- amorphous HfO2 with 6.7 OH per nm², reaction O-[C4H12NSi]* + HfCp(NMe2)3 → O-Hf(C5H5)(NMe2)2* + [C4H12NSi]NMe2 (HfCp(NMe2)3 = (cyclopentadienyl)tris(dimethylamido)hafnium) at a full inhibitor layer of bis(dimethylamino)dimethylsilane (bound by SiMe2(NMe2)2 + H* → SiC4H12N* + C2H7N; 1.7 per nm²), 1.19 nm² cell: r2SCAN+rVV10 (remark: an unconfirmed saddle; one patch of a glass that a learned potential made; other bonds change too) reacting Si···N separation at the transition state 2.60 angstrom, reacting Hf···O separation at the transition state 2.64 angstrom, reacting Si···O separation at the transition state 1.67 angstrom, reacting Hf···N separation at the transition state 2.16 angstrom